| Compound | Space group | System | Method | Remark | Result | experimental value |
|---|---|---|---|---|---|---|
| MnAl | Cmcm | - | PBEsol | - | lowest optical phonon frequency at Γ (imaginary shown as negative) 69.37 1/cm | - |
| PoGa₂S₄ | I4/m, #87 | +2.4% biaxial strain in the (001) plane | HSE06 | - | computed min. direct gap 2.780 eV | - |
| Ni₂Ag₃ | R3̄m, #166 | on the lattice of Pt2Ag3 | r2SCAN | - | average nearest-neighbor distance ⟨d_NN⟩ 2.803 Å; Ni-site bond length averaged over the 12 nearest neighbours 2.806 Å | - |
| Ba₂PdCuSb₂ | P6̄m2, #187 | - | PET-OMAD-S (machine-learned potential) | - | formation enthalpy -0.78 eV atom⁻¹ | - |
| La₂AlGaO₆ | R3̄, #148 | - | LDA | doubtful | reciprocal of the direction-averaged inverse hole effective mass 1.601 mₑ | - |
| TiSnS4 | P-3m1 | - | r²SCAN+D3(BJ) | - | lattice parameter a 3.544 Å; c 11.64 Å; calculated density 3.868 g cm⁻³; average nearest-neighbor distance ⟨d_NN⟩ 2.494 Å; shortest S nearest-neighbour distance 2.451 Å; maximum first-shell S–neighbour separation r_max 2.538 Å | - |
| ZnInGe₃ | Cm, #8 | - | PET-OMAD-S (machine-learned potential) | - | lowest optical phonon frequency at Γ (imaginary shown as negative) 30.30 1/cm | - |
| K₂CdThTeS₃ | Pm, #6 | - | r²SCAN+D4 | - | formation enthalpy -1.58 eV atom⁻¹ | - |
| ordered SrSe₀.₈Te₀.₂ | Immm, #71 | +1.2% uniaxial strain along [001] | PET-OMat-S (machine-learned potential) | - | volume per atom 32.8 Å^3/atom | - |
| CaPdTe | P6̄m2, #187 | on the lattice of SrPdTe | HSE06 | - | density of states within about 0.2 eV of the Fermi energy 0.143 states/eV per atom | - |
| AgBiF₄ | I4₁/amd, #141 | - | CAM-B3LYP | - | lowest optical phonon frequency at Γ (imaginary shown as negative) -29.62 1/cm | - |
| Mg₅PdSn | P4/mmm, #123 | - | PBEsol+SOC | - | volume per atom 21.0 Å^3/atom | - |
| BaAu₃Ag₂ | P6/mmm, #191 | - | r2SCAN | - | calculated density 11.74 g cm⁻³; average nearest-neighbor distance ⟨d_NN⟩ 2.921 Å | - |
| SnPb₃Ge₂Si₂ | C2, #5 | - | r2SCAN | - | volume per atom 29.7 Å^3/atom | - |
| Cd₂SnSSe₂ | P3m1, #156 | - | HSE06 | - | computed min. direct gap 1.871 eV; reciprocal of the direction-averaged inverse hole effective mass 0.589 mₑ | - |
| In₂Ga₄NP₄As | P1, #1 | -1% biaxial strain in the (100) plane | PBEsol | without LO-TO splitting | highest optical phonon frequency at Γ 548 1/cm | - |
| CdSnF₆ | Fm3̄m, #225 | - | r2SCAN | - | formation enthalpy -2.63 eV atom⁻¹ | - |
| vacancy-ordered double perovskite Rb₂SnCl₆ | Fm3̄m, #225 | +2% uniaxial strain along [001], other dimensions held | PBEsol | - | strain energy per atom 0.660 meV/atom; axial stress under uniaxial loading (tensile positive) 0.360 GPa | - |
| ZnCN₂ | I4̄2d, #122 | -1.5% uniaxial strain along [110] | r2SCAN | - | strain energy per atom 0.504 meV/atom; axial stress under uniaxial loading (tensile positive) -0.819 GPa | - |
| EuMoCoP₂ | I4̄m2, #119 | on the lattice of EuFeCoP2 | r2SCAN | - | lowest optical phonon frequency at Γ (imaginary shown as negative) 118.3 1/cm | - |
| ScInS₂ | R3̄m, #166 | - | PBEsol | - | C33 111.3 GPa; C44 28.21 GPa; VRH Poisson's ratio 0.258; longitudinal sound velocity v_l (polycrystalline) 4.728 km s⁻¹; polycrystalline shear wave velocity 2.701 km s⁻¹; Debye temperature (elastic) 321.0 K | - |
| CdAl₂SeTe₃ | P1, #1 | on the lattice of ZnAl2SeTe3 | r2SCAN | without LO-TO splitting | highest optical phonon frequency at Γ 366 1/cm | - |
| PbCd₂S₃ | Imm2, #44 | +4.5% uniaxial strain along [001] | r2SCAN | without LO-TO splitting | highest optical phonon frequency at Γ 285 1/cm | - |
| BiVO₄ | C2/m, #12 | - | LDA+U | - | reciprocal of the direction-averaged inverse hole effective mass 1.698 mₑ | - |
| Ga₃Al₂N₄P | R3m, #160 | +1% biaxial strain in the (10-10) plane, other dimensions held | HSE12 | - | computed energy band gap 0.00 eV | - |
| BeCdZnS₃ | Cm, #8 | - | r2SCAN | - | reciprocal of the direction-averaged inverse hole effective mass 0.507 mₑ | - |
| zinc-blende Si₀.₅Ge₀.₅ | F4̄3m, #216 | at 4.5 GPa | PBEsol | - | computed energy band gap 0.38 eV | Si0.5Ge0.5 (alloy, amorphous): optical gap = 1.43 eV (film, hydrogenated a-Si,Ge:H, about 50 at.% Ge, magnetron sputtered, Tauc plot) |
| SrZn₃Al | I4mm, #107 | - | optPBE-vdW | - | volume per atom 21.4 Å^3/atom | - |
| ordered Mg₀.₅Zn₀.₅S | P3m1, #156 | - | HSE06 | - | computed energy band gap 3.55 eV | - |
| TiNi₂ | Fd3̄m, #227 | - | HSE06 | - | volume per atom 12.2 Å^3/atom | - |
| LaRh₂Pt₃ | Cmmm, #65 | - | HSEsol | - | density of states within about 0.2 eV of the Fermi energy 0.528 states/eV per atom | - |
| BaMgGaSn₂ | I4̄m2, #119 | - | PET-MAD-S 1.6 (machine-learned potential) | - | lowest optical phonon frequency at Γ (imaginary shown as negative) 17.85 1/cm | - |